Calculated properties

Compound & Symmetry & Theory & Remark & E_form [eV per atom] & experiment \\
\hline
InAg2ScO4 & P-3m1, No. 164 & SCAN & doubtful: it includes the strain energy of another functional's geometry & -1.9 & - \\
TaCuIr2 & Fm-3m, No. 225 & r²SCAN & - & -0.5 & - \\
YZnP & P-6m2 & SevenNet-0 (machine-learned potential) & - & -0.8 & - \\
B20 AlPd & - & DFT-LDA & - & -1.0 & AlPd (phase not stated): formation enthalpy -180 kJ/mol \\
Rb4TeSe & P4/mmm & vdW-DF3-opt2 & - & -1.1 & - \\
Au6PdMg & I4/mmm, No. 139 & DFT-LDA & doubtful: it includes the strain energy of another functional's geometry & -0.2 & - \\
Cu2GeSTeSe & P2_1, No. 4 & AM05 & doubtful: it includes the strain energy of another functional's geometry & -0.2 & - \\
AlVNb6 & Cmmm, No. 65 & HSE & - & -0.1 & - \\
BePb2SSe2 & Imm2, No. 44 & TM & - & -0.4 & - \\
Sr2PbSnO6 & P21/c & vdW-DF-C09 & doubtful: it includes the strain energy of another functional's geometry & -2.2 & - \\
MoY3O6 & R-3, No. 148 & GGA-PBEsol & - & -3.1 & - \\
GaTi2LaC & P4/mmm, No. 123 & GGA-PBEsol & - & -0.2 & - \\
Ga3InP3As & R3m, No. 160 & DFT-LDA & - & -0.3 & - \\
La4Sr2BaO9 & R3, No. 146 & r²SCAN & - & -3.3 & - \\
Al2MoTi & Imm2, No. 44 & vdW-DF-cx & doubtful: it includes the strain energy of another functional's geometry & -0.3 & - \\
CoRh4Al5 & P4/m & MACE-MPA-0 (machine-learned potential) & - & -1.0 & - \\
CuMnNi2 & C2/c, No. 15 & DFT-LDA & not the ground state; doubtful: it includes the strain energy of another functional's geometry & 0.2 & - \\
GaIn2Sc3N6 & P3m1, No. 156 & optPBE-vdW & - & -1.0 & - \\
Ta4CN3 & Pmm2, No. 25 & r²SCAN & - & -1.1 & - \\
LaNiGa & C2/m & r²SCAN & - & -0.5 & - \\
RbAgGaF6 & C2 & PBEsol+D3(BJ) & doubtful: it includes the strain energy of another functional's geometry & -2.1 & - \\
Pt2CuRu3Zr3Sc3 & Imm2, No. 44 & r²SCAN & - & -0.8 & - \\
Cd2MgO3 & Cc, No. 9 & WC & - & -1.6 & - \\
Zn2Pb3S2Se3 & R3m, No. 160 & PET-OMat-S (machine-learned potential) & - & -0.5 & - \\
Ba3SnS4 & Pmm2 & r²SCAN & - & -1.9 & - \\
Ba2SnPbO6 & C2/m & DFT-LDA & - & -2.4 & - \\
PbNb2C & P6_3/mmc, No. 194 & GGA-PBEsol & - & -0.4 & - \\
silver aluminum disulfide & P-4m2, No. 115 & r²SCAN & - & -0.9 & - \\
MgGe3S2Se2 & R-3m, No. 166 & r²SCAN & - & -0.5 & - \\
LuCdNO & Pmma, No. 51 & GGA-PBEsol & - & -1.5 & - \\
Hg2PbMgS4 & I-42m, No. 121 & WC & doubtful: it includes the strain energy of another functional's geometry & -0.5 & - \\
Al6SbAsTe4 & C2/m, No. 12 & r²SCAN & - & -0.2 & - \\